Computed values

- monoclinic Y4PdBi [P21/m]: DFT-r2SCAN E_form -0.65 eV atom⁻¹